Calculated properties

crystal & space group & case & functional & remark & result \\
\hline
CrMo & Fd-3m, No. 227 & - & DFT (LDA) & - & volume per atom 13 Å³/atom \\
HgGaAlTeS₂Se & P1, No. 1 & - & PBE0 & - & theoretical energy gap 2.7 eV \\
Rb₂TlInO₄ & P2/m, No. 10 & (010) in-plane biaxial strain of +1% & r2SCAN+D3(BJ)-ATM & - & volume per atom 16 Å³/atom \\
RuPdNi₂Si₂ & P4mm, No. 99 & - & DFT (r2SCAN) & - & electron-phonon resistivity at 300 K 46 μΩ·cm \\
RbKTl₂In₄Te₄ & C2/m, No. 12 & - & SevenNet-l3i5 (machine-learned potential) & - & G_VRH 2.43 GPa; Hill Young's modulus EH 6.92 GPa; VRH Poisson's ratio 0.421; longitudinal sound velocity vl (polycrystalline) 1.759 km s⁻¹; transverse elastic wave velocity in the polycrystal 0.650 km s⁻¹; θD^el 66.47 K \\
Sr₄TeSe₃ & P4/mmm, No. 123 & - & MS-PBEl & - & volume per atom 34 Å³/atom \\
Li₂Ba₂SbBi & P-6m2, No. 187 & - & SG4 & - & bulk modulus B 31 GPa \\
A15 Nb3Ge & Pm-3n & +0.75% uniaxial strain along [110] & r2SCAN+SOC & doubtful & strain energy Es -0.228 meV per atom \\
FeB-type titanium monosilicide & Pnma, No. 62 & +1.6% biaxial strain parallel to (100), zero out-of-plane strain & DFT-PBEsol & - & wavenumber of the lowest-lying optical phonon at the Brillouin zone centre (negative if imaginary) 165.1 cm-1 \\
Sn₄PbGeSi₂ & Cm, No. 8 & (001) in-plane biaxial strain of -1.5% & DFT (r2SCAN) & - & wavenumber of the lowest-lying optical phonon at the Brillouin zone centre (negative if imaginary) 20.69 cm-1 \\
CdBe3S3Se & Pmm2 & - & PBEsol+D3(BJ)-ATM & - & volume per atom 17 Å³/atom \\
Ba₂SrO₃ & P-3m1, No. 164 & - & DFT-PBEsol & - & bulk modulus B 82 GPa \\
Ba₃OTe₂ & P-3m1, No. 164 & - & DFT-PBEsol & - & volume per atom 33 Å³/atom \\
TaNi₆Ga & P-6m2, No. 187 & - & SCAN+rVV10 & - & enthalpy of formation -0.3 eV/atom \\
GaB₂As₂Sb & P3m1, No. 156 & - & DFT (r2SCAN) & - & harmonic average of the effective mass of holes over crystal directions 0.177 mₑ \\
TiVMoPt & F-43m, No. 216 & - & SCAN & - & enthalpy of formation -0.6 eV/atom \\
W₄Se₅STe₂ & P1, No. 1 & - & r2SCAN+D3(BJ) & - & enthalpy of formation -0.5 eV/atom \\
Sc₃NiAu₂ & P4/mmm, No. 123 & - & HSE03 & - & theoretical energy gap 0.0 eV \\
Sn₃PbO₆ & R3, No. 146 & - & DFT-PBEsol & - & static εr 11 \\
Pb₂SiGe₂ & Cm, No. 8 & - & DFT-PBEsol & - & electronic DOS in a window of about ±0.2 eV centered on the Fermi energy 0.178 states/eV per atom; G_VRH 21.22 GPa; Hill Young's modulus EH 55.37 GPa; VRH Poisson's ratio 0.304; longitudinal sound velocity vl (polycrystalline) 3.318 km s⁻¹; transverse elastic wave velocity in the polycrystal 1.759 km s⁻¹ \\
LaSc₂Ga₂ & I4/mmm, No. 139 & - & HSEsol & - & theoretical energy gap 0.0 eV \\
PbCr₂O₆ & P-31m, No. 162 & - & hybrid DFT (HSE06) & - & largest local spin magnetic moment μ_spin 1.098 μ_B \\
LuWF₆ & Fm-3m, No. 225 & - & vdW-DF-cx & - & volume per atom 18 Å³/atom \\
HgPdAu₆ & I4/mmm, No. 139 & - & DFT-PBEsol & - & enthalpy of formation -0.1 eV/atom \\
Na₆AsPS₈ & Pm, No. 6 & - & r2SCAN+D3(BJ)-ATM & doubtful: it includes the strain energy of another functional's geometry & enthalpy of formation -1.0 eV/atom \\
InGa₃S₂Se₄ & Cm, No. 8 & - & DFT (r2SCAN) & - & enthalpy of formation -0.7 eV/atom \\
Sc₄AsS₃ & I4/mmm, No. 139 & - & DFT (LDA) & - & electronic DOS in a window of about ±0.4 eV centered on the Fermi energy 0.438 states/eV per atom \\
ramsdellite TiO2 & Pnma & +2.4% biaxial strain in the (100) plane, other dimensions held & PET-OMAD-S (machine-learned potential) & - & strain energy Es 10.48 meV per atom; average in-plane stress (tensile positive) 5.944 GPa \\
TiAs (titanium monoarsenide) & P-6m2, No. 187 & -3% biaxial strain parallel to (0001), zero out-of-plane strain & hybrid DFT (HSE06) & - & magnetic moment 0.4 Bohr magnetons per atom \\
Mg₂Zn₃S₄Te & R3m, No. 160 & - & PET-OMAD-S (machine-learned potential) & - & bulk modulus B 59 GPa \\
Bi2OS2 & P4/nmm & - & PET-MAD-S 1.6+D3(BJ) (machine-learned potential) & without LO-TO splitting & maximum zone-center phonon frequency (no LO-TO splitting) 475 cm-1 \\
Rb₂SnCl₄Br₂ & I4/mmm, No. 139 & - & AM05 & - & CBM effective mass 0.46 mₑ \\